DFT results

compound, case, functional, remark, ΔG(separated reactants → product complex) at 25 °C [kJ mol⁻¹]
the aqueous cleavage of the Si-N bond of SiCl(OH)2-NHSiH3 (a cluster model of nitride with leftover Cl) by F⁻, "3 further explicit waters, etchant at 1 mol/L, associative path", ωB97M-V/SMD//B3LYP-D4, this method missed its lab check, -35.0
"Si nitride Si-N bond cleavage by HF2⁻ (Si(OH)3-NHSiH3 cluster, aqueous phase)", "2 further explicit waters, etchant at 1 mol/L, associative path", ωB97M-V/C-PCM//B3LYP-D4, this method missed its lab check, -28.1
cleavage of the Si–N bond in the oxynitride cluster model Si(OSiH3)2(NH2)–NHSiH3 of silicon oxynitride by F⁻ and NH4⁺ in water, "3 further explicit waters, etchant at 1 mol/L, its parts already together, associative path", ωB97M-V/SMD//B3LYP-D4, this method missed its lab check, -29.0
the aqueous cleavage of the Si-H bond of Si(OH)3-H by water (helped by NH3), "3 further explicit waters, etchant at 1 mol/L, associative path", ωB97M-V/SMD//B3LYP-D4, this method missed its lab check, -59.1